- Co6HfZrTiSi6 in Fmm2: HSE03 DOS within ~0.4 eV of E_F 0.339 states/eV per atom
- YWO4 in I41/a, under an applied pressure of 3 GPa: rMS-RPBEl DOS within ~0.4 eV of E_F 0.556 states/eV per atom
- Ru2CuAl6 in C2/m, Immm order: OFR2 DOS within ~0.4 eV of E_F 0.479 states/eV per atom
- NbS2 (niobium disulphide) in P63/mmc, -3% strain applied along the [11-20] axis: vdW-DF-cx DOS within ~0.4 eV of E_F 0.573 states/eV per atom
- Ga4N2PAs in P3m1, P3m1-ordered, unlike-pair fraction 20%: GAM DOS within ~0.4 eV of E_F 0.060 states/eV per atom
- Ru6Al4SiGe in C2/m: r2SCAN meta-GGA DOS within ~0.4 eV of E_F 0.540 states/eV per atom
- NbPd6Cu in Amm2, +1% biaxial strain in the (010) plane: HSE06 hybrid DFT DOS within ~0.4 eV of E_F 0.474 states/eV per atom, energy relative to the unstrained structure 2.745 meV atom⁻¹, mean biaxial stress (tension positive) 2.973 GPa
- Hf3Ti2Se9Te in P3m1: DFT-LDA DOS within ~0.4 eV of E_F 0.288 states/eV per atom
- Hf3Co2Ni2Si5 in Pmm2: r2SCAN meta-GGA DOS within ~0.4 eV of E_F 0.539 states/eV per atom
- HfFe2Pd9 in P4/mmm, biaxially strained by -1% in the (110) plane: DFT (PBEsol) DOS within ~0.4 eV of E_F 0.841 states/eV per atom, near-E_F spin polarization -35.55 %, largest local magnetic moment (spin contribution) 3.372 μ_B, energy relative to the unstrained structure 3.149 meV atom⁻¹, mean biaxial stress (tension positive) -3.450 GPa
- Sc4CoRu3C8 in I-42m: HSE06 hybrid DFT DOS within ~0.4 eV of E_F 0.331 states/eV per atom
- Nb4Ni3Rh5 in Pm, on the lattice of Nb4Co5Ni3: DFT (PBEsol) DOS within ~0.4 eV of E_F 0.949 states/eV per atom
- C12H12Cl4AuN2 in P-1: DFT-LDA (remark: doubtful: a missing or small moment may come from starting with too little spin, or none) DOS within ~0.4 eV of E_F 0.134 states/eV per atom
- MnPd in P4/mmm: HSE06 hybrid DFT DOS within ~0.4 eV of E_F 0.251 states/eV per atom, largest local magnetic moment (spin contribution) 4.373 μ_B [experiment: MnPd (CuAuI type, P4/mmm): ordered moment 4.4 μB (for Mn, 298 K, neutron diffraction)]
- Y8CoAg2 in C2/m: DFT (PBEsol) DOS within ~0.4 eV of E_F 0.981 states/eV per atom
- Sr2N2S in C2/c, using the Ca2N2S cell parameters: DFT (PBEsol) DOS within ~0.4 eV of E_F 0.495 states/eV per atom
- MgCd2Sc6Pb3 in C2/m: DFT (PBEsol) DOS within ~0.4 eV of E_F 0.974 states/eV per atom, VRH shear modulus G 34.41 GPa, E_Hill 88.40 GPa, isotropic Poisson ratio (VRH) 0.285, polycrystalline longitudinal elastic wave velocity v_l 4.001 km s⁻¹, isotropic aggregate V_S 2.196 km s⁻¹
- Ag2CoGeSe4 in Pmn21, spiral magnetic structure, 90° turn angle: rev-vdW-DF2 DOS within ~0.4 eV of E_F 0.459 states/eV per atom, largest local magnetic moment (spin contribution) 1.938 μ_B, ΔE with respect to the parallel-spin start -19.77 meV per Co atom
- ZnLa5S8 in I-4: r2SCAN+SOC DOS within ~0.4 eV of E_F 0.230 states/eV per atom
- In4Al3P5Bi2 in R3m: r2SCAN meta-GGA DOS within ~0.4 eV of E_F 0.292 states/eV per atom
- Co6AgRu2Al6 in Fmmm: DFT-LDA DOS within ~0.4 eV of E_F 0.803 states/eV per atom, near-E_F spin polarization -54.86 %, largest local magnetic moment (spin contribution) 1.207 μ_B
- Y2Co6Al3B in P-6m2: DFT (PBEsol) DOS within ~0.4 eV of E_F 0.979 states/eV per atom
- NbW3S3Se5 in P3m1: r2SCAN+D3(BJ) DOS within ~0.4 eV of E_F 0.243 states/eV per atom
- Mg2Ni10As3P in C2, biaxially strained by +3% in the (010) plane: WC DOS within ~0.4 eV of E_F 0.665 states/eV per atom